MoO3 in P21/c; r2SCAN+D4; me*: 0.89 m₀
tetragonal LiOH in P4/nmm; r2SCAN+D4; me*: 0.69 m₀
tetragonal SbBO₄ in I4̄; r2SCAN meta-GGA; me*: 0.62 m₀
rhombohedral Ta₂SrCs₂O₇ in R3̄m; r2SCAN meta-GGA; me*: 0.59 m₀
tetragonal ZrMgN₂ in I4₁/amd; r2SCAN meta-GGA; me*: 0.29 m₀
monoclinic Sn₂Rb₂O₃ in C2/c; r2SCAN+rVV10; me*: 0.36 m₀
trigonal Ge₂PoO₆ in P3̄1m; r2SCAN meta-GGA; me*: 0.86 m₀
rhombohedral HfLi₈O₆ in R3̄; r2SCAN meta-GGA; me*: 2.12 m₀
monoclinic SnZnLa₂O₆ in P2₁/c; r2SCAN, without spin-orbit coupling; me*: 0.53 m₀
rhombohedral LaBa₃P₃ in R3c; r2SCAN+rVV10; me*: 0.67 m₀
rhombohedral Nb₂LiO₄H in R3̄m; r2SCAN meta-GGA; me*: 1.76 m₀
hexagonal Ca₂BaH₆ in P6̄2m; r2SCAN meta-GGA; me*: 0.91 m₀